Calculated properties

We ran HISS on Sb on N's site in β-Si3N4 [P63/m] (on the N site with 3 Si neighbours at a mean 1.74 Å, net spin 0 μB at charge 0 and 1 μB at charge -1) (remark: it has rearranged away from the named sites; one charge is never the lowest (negative U); such values missed their lab check) and found that its energy released on relaxing charge state 0 from the equilibrium geometry of charge state -1 to its own is 1.81 eV, its Huang–Rhys factor in charge state 0, starting from the geometry of charge state -1 is 35, its 1D effective phonon energy ħΩ, charge 0, 0/-1 CCD is 48 meV, its energy released on relaxing charge state -1 from the equilibrium geometry of charge state 0 to its own is 1.23 eV, its Huang–Rhys factor in charge state -1, starting from the geometry of charge state 0 is 22 and its 1D effective phonon energy ħΩ, charge -1, 0/-1 CCD is 50 meV.
We ran r2SCAN on the Vac(O)–Si(Ga) center in monoclinic IGZO [P2/m] (with its cations ordered, on the O site with 1 Ga + 3 In neighbours at a mean 2.15 Å, net spin 1 μB at charge +2 and 0 μB at charge +1, in a metastable form at charge +1) (remark: one charge is never the lowest (negative U); the pair isn't bound at some charges; from an extrapolated curve; such values missed their lab check) and found that its energy released on relaxing charge state +1 from the equilibrium geometry of charge state +2 to its own is 0.50 eV and its Huang–Rhys factor in charge state +1, starting from the geometry of charge state +2 is 18.
When a vacancy of Hf in monoclinic HfO2 [P21/c] (net spin 0 μB at charge -2 and 1 μB at charge -3, in a metastable form at charge -3) is calculated with r2SCAN (remark: one charge is never the lowest (negative U); from an extrapolated curve; such values missed their lab check), the energy released on relaxing charge state -2 from the equilibrium geometry of charge state -3 to its own is 1.99 eV and the energy released on relaxing charge state -3 from the equilibrium geometry of charge state -2 to its own is 4.15 eV.
We ran DD-r2SCAN on S on Si's site in diamond cubic Si [Fd-3m] (net spin 0 μB at charge +2 and 1 μB at charge +1) (remark: such values missed their lab check) and found that its energy released on relaxing charge state +2 from the equilibrium geometry of charge state +1 to its own is 0.03 eV, its Huang–Rhys factor in charge state +2, starting from the geometry of charge state +1 is 0.80, its 1D effective phonon energy ħΩ, charge +2, +2/+1 CCD is 36 meV, its energy released on relaxing charge state +1 from the equilibrium geometry of charge state +2 to its own is 0.03 eV, its Huang–Rhys factor in charge state +1, starting from the geometry of charge state +2 is 0.81 and its 1D effective phonon energy ħΩ, charge +1, +2/+1 CCD is 37 meV.
We ran r2SCAN on the point defect Si(i) in 4H-silicon carbide (net spin 0 μB at charge +4 and 1 μB at charge +3, in a metastable form at charge +3) (remark: one charge is never the lowest (negative U); an unsure charge correction; such values missed their lab check) and found that its energy released on relaxing charge state +4 from the equilibrium geometry of charge state +3 to its own is 0.32 eV, its Huang–Rhys factor in charge state +4, starting from the geometry of charge state +3 is 4.2, its 1D effective phonon energy ħΩ, charge +4, +4/+3 CCD is 67 meV, its 1D effective phonon energy ħΩ, charge +3, +4/+3 CCD is 56 meV and its emission FWHM at 0 K for hole capture in charge state +3 is 0.41 eV.
When interstitial Li in α-quartz SiO2 [P3221] (net spin 0 μB at charge +1 and 1 μB at charge 0) is calculated with HSE06 (remark: one charge is never the lowest (negative U); from an extrapolated curve; such values missed their lab check), the energy released on relaxing charge state 0 from the equilibrium geometry of charge state +1 to its own is 2.42 eV and the Huang–Rhys factor in charge state 0, starting from the geometry of charge state +1 is 60.
We ran HSE06 on the point defect Ga(C) in diamond (carbon) (net spin 2 μB at charge +1 and 1 μB at charge 0) (remark: such values missed their lab check) and found that its energy released on relaxing charge state +1 from the equilibrium geometry of charge state 0 to its own is 0.18 eV, its Huang–Rhys factor in charge state +1, starting from the geometry of charge state 0 is 2.7, its 1D effective phonon energy ħΩ, charge +1, +1/0 CCD is 67 meV, its energy released on relaxing charge state 0 from the equilibrium geometry of charge state +1 to its own is 0.23 eV, its Huang–Rhys factor in charge state 0, starting from the geometry of charge state +1 is 2.8 and its 1D effective phonon energy ħΩ, charge 0, +1/0 CCD is 81 meV.
We ran DD-RSH-CAM on the point defect Ti(Ge) in germanium-I (remark: an unsure finite-size correction; a charge may not be stable; unreliable, as a larger cell changes the relaxation energy greatly; this method missed its lab check on levels) and found that its Franck–Condon shift for hole capture at charge -1 is 0.08 eV.
We ran HISS on the point defect Ag(Zn) in wurtzite zinc(II) oxide (net spin 1 μB at charge 0 and 0 μB at charge -1) (remark: such values missed their lab check) and found that its energy released on relaxing charge state 0 from the equilibrium geometry of charge state -1 to its own is 0.85 eV, its Huang–Rhys factor in charge state 0, starting from the geometry of charge state -1 is 17, its 1D effective phonon energy ħΩ, charge 0, 0/-1 CCD is 45 meV, its energy released on relaxing charge state -1 from the equilibrium geometry of charge state 0 to its own is 0.94 eV, its Huang–Rhys factor in charge state -1, starting from the geometry of charge state 0 is 21 and its 1D effective phonon energy ħΩ, charge -1, 0/-1 CCD is 40 meV.
When Sb on Si's site next to a vacancy of Ge in zinc-blende SiGe [F-43m] (an ordered alloy, net spin 0 μB at charge -1 and 1 μB at charge -2) is calculated with HISS (remark: it has rearranged away from the named sites; the same atoms are lower as another defect; a lower electronic state was found; such values missed their lab check), the energy released on relaxing charge state -1 from the equilibrium geometry of charge state -2 to its own is 0.03 eV and the energy released on relaxing charge state -2 from the equilibrium geometry of charge state -1 to its own is 0.37 eV.
When the point defect Os(Al) in sapphire (aluminium oxide) (net spin 1 μB at charge -2 and 0 μB at charge -3) is calculated with HISS (remark: one charge is never the lowest (negative U); a lower electronic state was found; such values missed their lab check), the energy released on relaxing charge state -2 from the equilibrium geometry of charge state -3 to its own is 3.00 eV and the energy released on relaxing charge state -3 from the equilibrium geometry of charge state -2 to its own is 3.15 eV.
When Na on Ga's site in wurtzite GaN [P63mc] (net spin 1 μB at charge -1 and 0 μB at charge -2) is calculated with DD-r2SCAN (remark: such values missed their lab check), the energy released on relaxing charge state -1 from the equilibrium geometry of charge state -2 to its own is 0.56 eV, the Huang–Rhys factor in charge state -1, starting from the geometry of charge state -2 is 13, the 1D effective phonon energy ħΩ, charge -1, -1/-2 CCD is 36 meV, the energy released on relaxing charge state -2 from the equilibrium geometry of charge state -1 to its own is 0.66 eV, the Huang–Rhys factor in charge state -2, starting from the geometry of charge state -1 is 15 and the 1D effective phonon energy ħΩ, charge -2, -1/-2 CCD is 40 meV.
We ran HSE06 on the point defect Ga(In) in bixbyite indium sesquioxide [Ia-3] (on the In site with 6 O neighbours at a mean 2.18 Å, net spin 1 μB at charge +1 and 0 μB at charge 0) (remark: from an extrapolated curve; such values missed their lab check) and found that its energy released on relaxing charge state +1 from the equilibrium geometry of charge state 0 to its own is 0.84 eV and its Huang–Rhys factor in charge state +1, starting from the geometry of charge state 0 is 28.
When the point defect W(Zr) in monoclinic zirconium oxide [P21/c] (net spin 1 μB at charge +1 and 2 μB at charge 0) is calculated with DD-r2SCAN (remark: such values missed their lab check), the energy released on relaxing charge state +1 from the equilibrium geometry of charge state 0 to its own is 0.99 eV, the Huang–Rhys factor in charge state +1, starting from the geometry of charge state 0 is 17, the 1D effective phonon energy ħΩ, charge +1, +1/0 CCD is 50 meV, the energy released on relaxing charge state 0 from the equilibrium geometry of charge state +1 to its own is 1.02 eV, the Huang–Rhys factor in charge state 0, starting from the geometry of charge state +1 is 19 and the 1D effective phonon energy ħΩ, charge 0, +1/0 CCD is 48 meV.
We ran HISS on the point defect Vac(Al) in wurtzite aluminum nitride (net spin 1 μB at charge -2 and 0 μB at charge -3, in a metastable form at charge -2) (remark: such values missed their lab check) and found that its energy released on relaxing charge state -2 from the equilibrium geometry of charge state -3 to its own is 0.89 eV, its Huang–Rhys factor in charge state -2, starting from the geometry of charge state -3 is 14, its 1D effective phonon energy ħΩ, charge -2, -2/-3 CCD is 57 meV, its energy released on relaxing charge state -3 from the equilibrium geometry of charge state -2 to its own is 0.93 eV, its Huang–Rhys factor in charge state -3, starting from the geometry of charge state -2 is 14 and its 1D effective phonon energy ħΩ, charge -3, -2/-3 CCD is 61 meV.
When the point defect W(Hf) in monoclinic HZO [Pc] (net spin 1 μB at charge +1 and 2 μB at charge 0) is calculated with HISS (remark: such values missed their lab check), the energy released on relaxing charge state +1 from the equilibrium geometry of charge state 0 to its own is 1.02 eV, the Huang–Rhys factor in charge state +1, starting from the geometry of charge state 0 is 18, the 1D effective phonon energy ħΩ, charge +1, +1/0 CCD is 51 meV, the energy released on relaxing charge state 0 from the equilibrium geometry of charge state +1 to its own is 1.04 eV, the Huang–Rhys factor in charge state 0, starting from the geometry of charge state +1 is 18 and the 1D effective phonon energy ħΩ, charge 0, +1/0 CCD is 50 meV.
We ran DD-r2SCAN on the point defect N(O) in β-gallia [C2/m] (on the O site with 3 Ga neighbours at a mean 1.87 Å, net spin 0 μB at charge +1 and 1 μB at charge 0) (remark: a lower electronic state was found; from an extrapolated curve; such values missed their lab check) and found that its energy released on relaxing charge state 0 from the equilibrium geometry of charge state +1 to its own is 4.44 eV and its Huang–Rhys factor in charge state 0, starting from the geometry of charge state +1 is 120.
We ran r2SCAN+rVV10 with HSE06 band edges on the point defect Cr(Al) in cubic AlIn3As4 [P-43m] (an ordered alloy) (remark: unreliable, as a larger cell changes the relaxation energy greatly; this method missed its lab check on levels) and found that its reorganisation energy λ for electron capture by a centre of charge +1 is 0.18 eV and its mean phonon energy ħω for electron capture at q = +1 is 21 meV.